Calculations on Ga2 Mg1 S2 Se2 (#1) with PET-OMat-S (machine-learned potential) yield a bulk modulus of 35 GPa.

With HSE06, we obtain for Al1 Cu1 Pt1 Sc1 (#216) a bulk modulus of 139 GPa.